First-principles data

- Sr3HgPtO6 (R-3c): r²SCAN shifted to the HSE06 gap calculated blueshift of the absorption onset from the bandgap 0.91 eV, threshold energy for direct absorption of 10 per micrometer 3.96 eV, direct absorption coefficient at 589 nm 0.00 per μm, maximum theoretical PV efficiency for a 0.5-micrometer-thick absorber (direct absorption only) 2.7 %
- Na2MgSn2Se6 (C2/m): r²SCAN+rVV10 shifted to the HSE06 gap calculated blueshift of the absorption onset from the bandgap 0.44 eV, threshold energy for direct absorption of 10 per micrometer 2.66 eV, direct absorption coefficient at 589 nm 2.1 per μm, maximum theoretical PV efficiency for a 0.5-micrometer-thick absorber (direct absorption only) 16.6 %
- Na2SrNp2O7 (I4/mmm): r²SCAN shifted to the HSE06 gap calculated blueshift of the absorption onset from the bandgap 0.45 eV, threshold energy for direct absorption of 10 per micrometer 3.27 eV, direct absorption coefficient at 589 nm 0.00 per μm, maximum theoretical PV efficiency for a 0.5-micrometer-thick absorber (direct absorption only) 3.8 %
- FrPt2Se3 (R-3m): r²SCAN+rVV10 shifted to the HSE06 gap calculated blueshift of the absorption onset from the bandgap 0.09 eV, threshold energy for direct absorption of 10 per micrometer 2.06 eV, direct absorption coefficient at 589 nm 13 per μm, maximum theoretical PV efficiency for a 0.5-micrometer-thick absorber (direct absorption only) 24.9 %
- Ba2SrSnSe4 (P2/m): r²SCAN+rVV10 shifted to the HSE06 gap calculated blueshift of the absorption onset from the bandgap 0.21 eV, threshold energy for direct absorption of 10 per micrometer 3.07 eV, direct absorption coefficient at 589 nm 0.00 per μm, maximum theoretical PV efficiency for a 0.5-micrometer-thick absorber (direct absorption only) 10.5 %
- Sr4BiAsO (I4mm): r²SCAN+rVV10 shifted to the HSE06 gap calculated blueshift of the absorption onset from the bandgap 0.07 eV, threshold energy for direct absorption of 10 per micrometer 2.31 eV, direct absorption coefficient at 589 nm 6.5 per μm, maximum theoretical PV efficiency for a 0.5-micrometer-thick absorber (direct absorption only) 26.7 %
- TlCuPaS3 (Cmcm): r²SCAN shifted to the HSE06 gap calculated blueshift of the absorption onset from the bandgap 0.06 eV, threshold energy for direct absorption of 10 per micrometer 2.61 eV, direct absorption coefficient at 589 nm 0.00 per μm, maximum theoretical PV efficiency for a 0.5-micrometer-thick absorber (direct absorption only) 15.3 %
- Ba2CdAsP (Cmc21): r²SCAN+rVV10 shifted to the HSE06 gap calculated blueshift of the absorption onset from the bandgap 0.28 eV, threshold energy for direct absorption of 10 per micrometer 2.20 eV, direct absorption coefficient at 589 nm 8.0 per μm, maximum theoretical PV efficiency for a 0.5-micrometer-thick absorber (direct absorption only) 25.8 %